Simulation summary

r2SCAN run on Zr4Co2N (zirconium cobalt nitride) [Fd-3m, #227] finished: elongation of the equilibrium shape = 1, flatness of the equilibrium shape = 1, mean surface energy of the equilibrium shape = 2.11 J/m², formation energy of a 5 nm particle = -0.464 eV per atom, sphericity of the equilibrium shape = 0.98